Calculated properties

According to PET-MAD-S 1.6 (machine-learned potential), ordered CsI₀.₅Br₀.₅ in P4/mmm, tetragonal has an elastic constant C44 of 7.17 GPa, a Poisson's ratio (Hill average) of 0.224, a longitudinal speed of sound in a polycrystal of 2.340 km/s, a transverse speed of sound in a polycrystal of 1.396 km/s and an elastic Debye temperature of 129.8 K.
According to MACE-MPA-0 (machine-learned potential), Sr₂NbSnO₆ in P4/mmm, tetragonal has an elastic constant C44 of 54.70 GPa.
According to SevenNet-0 (machine-learned potential), KLaHf2O6 in P4/mmm has an elastic constant C44 of 72.21 GPa, a Poisson's ratio (Hill average) of 0.278, a longitudinal speed of sound in a polycrystal of 6.184 km/s, a transverse speed of sound in a polycrystal of 3.428 km/s and an elastic Debye temperature of 471.1 K.
According to PET-OMat-S (machine-learned potential), ordered YGa₀.₇₅Al₀.₂₅N₂ in P3m1, trigonal has an elastic constant C44 of 28.83 GPa, a Poisson's ratio (Hill average) of 0.342, a longitudinal speed of sound in a polycrystal of 6.078 km/s, a transverse speed of sound in a polycrystal of 2.982 km/s and an elastic Debye temperature of 405.6 K.